Simulation summary

## reaction 1/2 [RhCl(CO)2]2(g) + 4/3 SiH3CH3(g) → RhSi(s) + 1/3 SiHCl3(g) + 2 CO(g) + 11/6 H2(g) + 4/3 CH3(g)
optB88-vdW//rev-vdW-DF2 results
remark: this method missed its lab check, putting depositions too far uphill
free energy change of the reaction at 200 °C, 1 bar of each gas: -0.45 eV

## net reaction Mo(C6H6)2(gas) + 3 (CH3)3CNH2(gas) → Mo(solid) + 3 CH3CN(gas) + 9 C2H4(gas)
r2SCAN+rVV10//rev-vdW-DF2 results
remark: this method missed its lab check, putting depositions too far uphill
free energy change of the reaction at 400 °C, 1 bar of each gas: -0.03 eV

## the reaction 9/4 MoSi2(s) + Mo(PF3)6(g) → 11/4 MoP2(s) + 1/2 MoP(s) + 9/2 SiF4(g)
optB88-vdW//rev-vdW-DF2 results
remark: this method missed its lab check, putting depositions too far uphill
free energy change of the reaction at 200 °C, 1 bar of each gas: -17.27 eV
free energy change of the reaction at 300 °C, 1 bar of each gas: -17.74 eV
free energy change of the reaction at 400 °C, 1 bar of each gas: -18.21 eV